DFT results

Crystal, Symmetry, System, Method, Atomic volume [Å³/atom]
Au1 Cs2 H5, I4mm, -1% biaxial strain in the (001) plane, PBEsol+D4, 21.2
NbW2Mo4, C2/m, at 4 GPa, SOGGA, 15.4